{"compound": "ScCu4In", "space_group": "F-43m", "system": "r2SCAN structure", "method": "r²SCAN + spin-orbit coupling", "ρλ at constant λ [×10⁻¹⁶ Ω m²]": 117}